## tetragonal HfAl2BaO6 [P4/mmm, no. 123]
SevenNet-0 (machine-learned potential) results
C44: 91.76 GPa
Poisson's ratio (Voigt–Reuss–Hill average): 0.302
aggregate compressional wave velocity VP: 6.775 km s⁻¹
transverse acoustic velocity vT in polycrystalline form: 3.607 km s⁻¹
Debye temperature derived from elastic moduli: 543.4 K

## tetragonal Al5Co2Ti [I4/mmm, no. 139]
EAM (force field) results
remark: doubtful: it relaxed to a cell whose proportions differ from the given one's by over 8%
C44: 47.82 GPa
Poisson's ratio (Voigt–Reuss–Hill average): 0.296
aggregate compressional wave velocity VP: 5.561 km s⁻¹
transverse acoustic velocity vT in polycrystalline form: 2.996 km s⁻¹
Debye temperature derived from elastic moduli: 400.9 K

## hexagonal Rh3Ta [P63/mmc, no. 194]
SevenNet-0 (machine-learned potential) results
C44: 34.89 GPa
Poisson's ratio (Voigt–Reuss–Hill average): 0.417
aggregate compressional wave velocity VP: 4.740 km s⁻¹
transverse acoustic velocity vT in polycrystalline form: 1.784 km s⁻¹
Debye temperature derived from elastic moduli: 244.7 K

## tetragonal Ga2ZnCuY [I4mm, no. 107]
PET-OMat-S (machine-learned potential) results
C44: 45.73 GPa
Poisson's ratio (Voigt–Reuss–Hill average): 0.314
aggregate compressional wave velocity VP: 4.380 km s⁻¹
transverse acoustic velocity vT in polycrystalline form: 2.280 km s⁻¹
Debye temperature derived from elastic moduli: 290.3 K